DFT results

hexagonal carborundum (P6$_3$mc), Si vacancy at the C-core 90° basal Shockley partial, 4H polytype, Burgers vector 1/3⟨1-100⟩, line along ⟨11-20⟩, glide plane (0001), core structure: glide set, with the double-period reconstruction, one defect per 12.3 Å of line | r2SCAN meta-GGA (remark: not checked against measurements; a neighbour fills the vacancy at the core or in the bulk) | +2/+1 charge-state transition energy at the dislocation core, referenced to the bulk valence band edge: 0.84 eV | +1/0 charge-state transition energy at the dislocation core, referenced to the bulk valence band edge: 0.98 eV | 0/-1 charge-state transition energy at the dislocation core, referenced to the bulk valence band edge: 1.58 eV | -1/-2 charge-state transition energy at the dislocation core, referenced to the bulk valence band edge: 2.13 eV | ε(+2/+1) − E$_{VBM}$ in the bulk: 0.93 eV | ε(+1/-1) − E$_{VBM}$ in the bulk: 1.42 eV
wurtzite AlN with Sc on 16.7% of the cation sites, stress-free, one quasi-random Al40Sc8N48 cell, lowest unconstrained path found for polarization reversal in 48 formula units | DFT (PBEsol) (remark: not checked against measurements) | activation barrier for ferroelectric switching: 73.8 meV per formula unit
a (001) superlattice of rutile TiO2 and SiO2, 1 and 1 cation planes in turn, stress-free, space group Cmmm, the ideal rutile cell's axes a ≤ b, single domain at 0 K and fixed strain | r²SCAN+rVV10 with PBEsol's Born charges and ε∞ (remark: this method missed its lab check; undoped rutile TiO2 comes out much too soft) | out-of-plane ε$_r$ between E = ±1 MV/cm: 113 | field-induced out-of-plane polarization at 1 MV/cm: 9.88 μC/cm² | energy storage density (ESD) for a cross-plane field of 1 MV/cm: 4.65 J/cm³
beta-Si3N4 (P63/m), Cr on Si's site, in its lowest form at each charge | r2SCAN meta-GGA (remark: the supercell may bias an open shell's anisotropy; not checked against measurements) | formation energy shift per percent of tensile biaxial (001) strain, q = -2, at E$_F$ = E$_V$: -252 meV/% | rate of change of the formation energy with uniaxial-stress tensile strain along [100], q = -2, Fermi energy at the valence band edge, lowest value over orientations: -104 meV/% | maximum strain derivative of the defect formation energy over orientations, uniaxial tension along [100], charge state -2, Fermi level at the VBM: -16 meV/%
SiOCH, modeled as methylated amorphous SiO$_2$ with 2.8 Si-CH$_3$ and 1.4 OH per nm², bis(diethylamino)silane adsorbed on a full inhibitor layer of (dimethylamino)trimethylsilane (bound by SiMe3(NMe2) + H* → SiC3H9* + C2H7N; 0.7 per nm²), 1.45 nm² of surface per supercell | transition-state theory on rev-vdW-DF2//r²SCAN+rVV10 (remark: not checked against measurements; one patch of a glass that a learned potential made; the slab may have a lower form; with estimated vibrations) | log10 of the first-order rate constant for molecular desorption in s⁻¹ at 150 °C: 11.7
amorphous In-Ga-Zn-O (In:Ga:Zn = 3:1:1), O atom (neighbours Ga at 1.81 Å (which has 4 O), In at 2.07 Å (5 O), In at 2.14 Å (6 O)), melt-quench model no. 2, without defects, 1 eV smearing, energy calibration from the experimental ZnO peak position | r²SCAN with a full core hole (remark: not checked against measurements; a learned potential made the glass) | O K-edge XAS peak cross-section (1st of 3 peaks): 1.12 Mb | maximum cross-section σ$_{max}$ of O K-edge absorption peak 2 of 3: 0.82 Mb | O K-edge absorption cross section at the 3rd of 3 peaks: 0.38 Mb
rutile cell of 8 TiO$_2$ formula units with 2 Ti replaced with Al and 1 O atom removed, most stable candidate in the search, +2% biaxially strained (101) layer with P1 symmetry, rutile prototype axes | r²SCAN+rVV10 (remark: not checked against measurements; undoped rutile TiO2 comes out much too soft; includes local shifts around the defects) | mean polar off-centring of titanium along the a axis: 0.053 angstrom | average polar displacement of Ti along b: 0.051 angstrom | mean polar displacement Δ_Ti along c: 0.043 angstrom
clean W(110) single-crystal surface, ordered monolayer of the sulfonic acid C10H5F17O3S (R-SO3H → RSO3* + ½ H2, R = 1H,1H,2H,2H-perfluorodecyl), grafting density 3.54 molecules/nm², 1 per simulation cell | rev-vdW-DF2 | number of gauche defects in the chains: 0 per cell | number of adsorbate–surface bonds averaged over the molecules: 3 per molecule | average distance from the adsorbate's O to the surface W atoms it is bonded to: 2.26 angstrom
the reaction 1/2 [ScBr3]2(g) + 3 [AlI3]2(g) + 6 H2(g) → Al3Sc(s) + 3 AlBrI2(g) + 12 HI(g) | rev-vdW-DF2 (remark: this method missed its lab check, putting depositions too far uphill) | electronic reaction energy ΔE$_r$: 14.32 eV | Gibbs reaction energy at 200 °C, all gases at 1 bar each: 9.75 eV | Gibbs reaction energy at 300 °C, all gases at 1 bar each: 8.91 eV | Gibbs reaction energy at 400 °C, all gases at 1 bar each: 8.09 eV
rock salt Al0.83Sc0.17N with O on 6.25% of the anion sites and compensating vacancies on 2.08% of the cation sites, stress-free, one quasi-random Al39Sc8N45O3 cell | DFT (PBEsol) (remark: not checked against measurements) | a-axis lattice parameter: 4.129 angstrom
aluminium nitride, hydrogen interstitial, q = +1 | r2SCAN meta-GGA (remark: such values missed their lab check) | N 1s binding energy shift relative to defect-free bulk in the initial-state approximation (single atom 1.0 Å from the defect centre): 1.29 eV | N 1s binding energy shift relative to defect-free bulk in the initial-state approximation (single atom 2.5 Å from the defect centre): 0.65 eV | N 1s ΔBE (initial state, defective minus perfect crystal, 2-atom average at 2.6 Å from the defect center): 0.65 eV | N 1s ΔBE (initial state, defective minus perfect crystal, 6-atom average at 3.2 Å from the defect center): 0.43 eV | N 1s binding energy shift relative to defect-free bulk in the initial-state approximation (single atom 4.1 Å from the defect centre): 1.41 eV
interstitial O in amorphous InGaZnO4, at a site where it rests at charge 0 as a peroxide ion, with O bonded to In at 2.16 Å, In at 2.40 Å, and O bonded to Ga at 1.86 Å, In at 2.24 Å, Fermi level at the conduction band minimum, against ½O2 | HSE06 hybrid DFT (remark: a learned potential made the glass; not checked against measurements, and a related check on crystals missed; a single hole may be bound too weakly; one site in one model) | formation energy in charge state -1: 0.07 eV
amorphous In-Ga-Zn-O (In:Ga:Zn = 1:3:2), O atom (neighbours Ga at 1.82 Å (which has 4 O), Ga at 1.83 Å (4 O), Zn at 2.06 Å (4 O); 3.9 Å from the defect) at an O vacancy (charge 0; the missing O was bonded to 1 In, 1 Ga and 1 Zn; nearest metals Zn at 1.7 Å, In at 2.0 Å, Ga at 2.6 Å, Zn at 3.2 Å and Ga at 3.6 Å) | LAK ΔSCF on r²SCAN geometries (remark: not checked against measurements; a learned potential made the glass) | ΔBE(O 1s) relative to the O mean in the defect-free film: -0.02 eV
pair of neutral F and Ir atoms in vacuum, classical trajectories on the repulsive branch of the lowest potential curve found, at the stated c.m. energy | scalar-relativistic r²SCAN (remark: not checked against measurements) | momentum-transport cross section for collisions at 100 eV: 3.01 Å² | momentum-transport cross section for collisions at 300 eV: 1.87 Å² | momentum-transport cross section for collisions at 1000 eV: 1.00 Å² | momentum-transport cross section for collisions at 3000 eV: 0.496 Å²
cubic molybdenum (Im$\bar{3}$m), [010] step on the (100) surface, unreconstructed, monatomic step, from vicinal (701), terrace width 10.9 Å | LDA on rescaled PBEsol geometries (remark: rough, as it depends on the slab's thickness; such dipoles came out smaller than the few measured ones) | dipole moment per step-edge period μ$_{step}$ (positive for a work function decrease): 0.026 D
an extra Co atom in porous organosilicate glass (SiCOH) with two methyl groups to three Si, charge +1, Fermi level at mid-gap, mean over cells' lowest sites | r2SCAN meta-GGA (remark: not checked against measurements; the glass is a bond-switching model) | E$_{sol}$ vs. bulk Co: 2.87 eV | insertion energy relative to an isolated Co atom: -1.75 eV
amorphous In-Ga mixed oxide with a molar In-to-Ga ratio of 1:2, O atom (bonded to 2 In and 1 Ga; 3.87 Å from the defect) at an O vacancy (charge 0; the missing O was bonded to 1 In and 2 Ga; nearest metals Ga at 1.6 Å, Ga at 1.8 Å, In at 2.2 Å, Ga at 3.2 Å and Ga at 3.5 Å) | r2SCAN meta-GGA (remark: such values missed their lab check; a learned potential made the glass) | C_Q(¹⁷O): 5.88 MHz | asymmetry η$_Q$ of the quadrupole coupling tensor: 0.51
the reaction SiFN(CH3)2* → N(CH3)2* + SiF* on Si-terminated tetragonal MoSi2(112) | RPBE//rev-vdW-DF2 (remark: not checked against measurements; the surface itself rearranges) | reaction energy with each species adsorbed separately: -0.15 eV
cubic elemental silicon (Fd$\bar{3}$m), tensile axis [100], superimposed isotropic tension held at 2 GPa, remaining stresses relaxed, with the hydrostatically expanded crystal as the stress and strain reference | r2SCAN meta-GGA | length of the most stretched Si–Si bond at 0% tensile strain: 2.373 angstrom | length of the most stretched Si–Si bond at 1% tensile strain: 2.377 angstrom | length of the most stretched Si–Si bond at 2.5% tensile strain: 2.383 angstrom | length of the most stretched Si–Si bond at 5% tensile strain: 2.395 angstrom | length of the most stretched Si–Si bond at 7.5% tensile strain: 2.409 angstrom | length of the most stretched Si–Si bond at 10% tensile strain: 2.425 angstrom
one Mo atom on a free-standing 1H-WS$_2$ sheet with a WS3 vacancy complex cut from the top side, three S neighbours of the missing W being absent, adsorption from the upper side, 77 sheet atoms per supercell | HSE06+rVV10 on r²SCAN+rVV10 geometries | HOMO energy relative to the vacuum level on the atom's side: -5.81 eV | LUMO energy relative to the vacuum level on the atom's side: -4.77 eV
indium monoarsenide, silicon on the arsenic site, -1 charge state, 1 × 10²⁰ defects per cm³, excluding phonon scattering by free carriers | r²SCAN + T-matrix and Boltzmann transport (remark: this method missed its lab check on dopants that give free carriers; the defect's scattering is probably a little low; the host's gap nearly or wholly closes in this functional) | κ$_{lat}$(200 K): 32.2 W m⁻¹ K⁻¹ | κ$_{lat}$(400 K): 15.0 W m⁻¹ K⁻¹ | κ$_{lat}$(600 K): 9.24 W m⁻¹ K⁻¹
electron-impact polar dissociation of B(AsH$_3$) gas to B⁻ + AsH$_3$⁺ | ωB97M-V//ωB97X-D3(BJ) (remark: not checked against measurements) | thermodynamic energy threshold E$_{thr}$ at 0 K: 9.58 eV
H_i near the interface of Si$_{0.5}$Ge$_{0.5}$ pseudomorphically grown on Si(001), 0.0 Å into the Si from interface 1, bonded to 1 Ge + 1 Si at charge +1, bonded to 1 Si at charge -1 | HSE06 hybrid DFT (remark: one site in one model; a metastable level; this method missed its lab check; includes rebonding) | vertical charge transition level above the Si$_{0.5}$Ge$_{0.5}$ VBM (charge +1 → 0): 0.53 eV | reorganisation energy released in charge state 0 after vertical charge transition from +1: 0.08 eV | vertical charge transition level above the Si$_{0.5}$Ge$_{0.5}$ VBM (charge 0 → +1): 0.40 eV | reorganisation energy released in charge state +1 after vertical charge transition from 0: 0.06 eV | mass-weighted distortion ΔQ (+1/0): 8.6 amu^½ Å
C$_2$H$_6$ adsorbed on the Si-terminated (112) surface of tetragonal WSi$_2$ | optB88-vdW//rev-vdW-DF2 (remark: the same calculation in rev-vdW-DF2 missed its lab check) | chemisorption or physisorption energy (negative if bound): -0.29 eV | E$_f$ (vs. CH$_4$(g), H$_2$(g)): 0.42 eV